Calculated properties

Calculations on two-step ruthenium thermal ALD on a Ru(0001) substrate with a RuF5–AlH3(N(CH3)3) pulse sequence (doses: 10 Pa for 2 s then 100 Pa for 10 s, with 5 s purges) with a mean-field microkinetic model on RPBE//rev-vdW-DF2 (worse than guessing on published processes) (remark: this model missed its lab check; some by-products' volatility is assumed; the cycles deposit an excess of the co-reactant's metal, off the film's composition, with solid C favoured; the co-reactant alone keeps depositing its own metal) yield a net growth per cycle (GPC) of Ru at 300 °C of 3.4 atoms/nm² and a net growth per cycle (GPC) of Ru at 400 °C of 9.1 atoms/nm². With a mean-field microkinetic model on rev-vdW-DF2 (worse than guessing on published processes), we obtain for thermal ALD of RuSi on Ru/Si-terminated CsCl-type RuSi(110) from Ru(acac)3, then SiH3Cl (doses: 10 Pa for 2 s then 100 Pa for 10 s, with 5 s purges, acac: acetylacetonate) (remark: this model missed its lab check; the model has no sink for the precursor's carbon, so any that stays limits growth; saturation is unsure, as dense layers rebuild the surface; no growth of RuSi, with solid SiC favoured; that may be false, as this functional puts deposition too far uphill; not yet steady) a net growth per cycle (GPC) of Ru at 400 °C of 0.00 atoms/nm² and a net growth per cycle (GPC) of Si at 400 °C of 0.00 atoms/nm².